Simulation summary

formula  space group  method  solar absorptance of a flat surface [%]  luminous transmittance in daylight (200 nm film) [%]  negative of the ratio of the real to the imaginary part of the permittivity at 555 nm  reflectance at 555 nm [%]  reflectivity difference ΔR between polarisations at λ = 555 nm [points]
MoCoB  Pnma  r²SCAN  38  0.00  0.05  60  4